DFT results

With PET-OMAD-S (machine-learned potential), we obtain for a substitutional vanadium impurity at the yttrium site in AlB2-type YB<sub>2</sub> [P6/mmm, No. 191] (1 in every 8 substituted) a substitution energy E<sub>sub</sub> of 0.30 eV.

With r²SCAN, we obtain for the (010) surface of Fr2Na3Br5 [C2/m] (7.0 Å film) an ionization potential (IP) of 5.72 eV.

With r²SCAN, we obtain for cubic Sn<sub>4</sub>Te<sub>3</sub>Se [Pm-3m, No. 221] (remark: doubtful: the cell and its end members may not have kept one structure) a formation energy referenced to the Fm-3m phases of SnTe and SnSe of 22.76 meV/atom.

Calculations on a substitutional cobalt impurity at the manganese site in tetragonal TiMnCu<sub>4</sub>In<sub>2</sub> [P4/mmm, No. 123] (1 in every 4 substituted) with r²SCAN yield an electronic DOS in a window of about ±0.4 eV centered on the Fermi energy of 0.377 states/eV per atom, a spin polarization near the Fermi level of 7.98 %, a total magnetic moment per cell of 16.54 μB and a largest atomic spin magnetic moment of 3.993 μB.

With optB86b-vdW, we obtain for the tetragonal Li<sub>2</sub>PbGeSe<sub>4</sub> (100) surface [I-42m, No. 121] (6.8-Å-thick slab) (remark: doubtful: it includes the strain energy of another functional's geometry) an E<sub>surf</sub> of 0.45 J/m^2.

With HISS, we obtain for the monoclinic CoCr<sub>2</sub>Se<sub>4</sub> (001) surface [C2/m, No. 12] (16.3-Å-thick slab) (remark: doubtful: this k-mesh is coarse for a metal) a work function of 5.25 eV.

Calculations on a substitutional phosphorus impurity at the selenium site (6-fold site) in monoclinic K<sub>2</sub>PbZrSe<sub>4</sub> [P2/m, No. 10] (1 in every 16 substituted) with SevenNet-l3i5 (machine-learned potential) yield a substitution energy E<sub>sub</sub> of 1.48 eV.

With r²SCAN, we obtain for the rhombohedral YSc<sub>2</sub>N (11-20) surface [R-3m, No. 166] (4.9-Å-thick slab) an E<sub>surf</sub> of 1.36 J/m^2.

With r²SCAN, we obtain for tetragonal CeY<sub>2</sub>In<sub>3</sub> [P4/mmm, No. 123] an electronic DOS in a window of about ±0.4 eV centered on the Fermi energy of 1.044 states/eV per atom, a spin polarization near the Fermi level of 39.95 % and a largest atomic spin magnetic moment of 1.189 μB.

Calculations on monoclinic Ag<sub>2</sub>Cr<sub>3</sub>TaS<sub>8</sub> [P2/m, No. 10] with HISS (remark: not the ground state) yield a calculated largest energy gap near the Fermi level of 1.461 eV, a calculated energy of the lowest unoccupied state relative to the highest occupied state of 1.461 eV and a largest atomic spin magnetic moment of 2.997 μB.

With PBEsol, we obtain for a substitutional tin impurity at the germanium site in tetragonal ScNi<sub>9</sub>Ge<sub>2</sub> [P4/mmm, No. 123] (1 in every 8 substituted) a substitution energy E<sub>sub</sub> of 0.60 eV.

With r2SCAN+rVV10, we obtain for the neutral indium vacancy (site 6 of 7) in rhombohedral In<sub>7</sub>AlP<sub>6</sub>As<sub>2</sub> [R3m, No. 160] (relative to the pure elements, supercell of 48 atoms) (remark: doubtful: it includes the strain energy of another functional's geometry) an E<sub>f</sub> of 3.59 eV.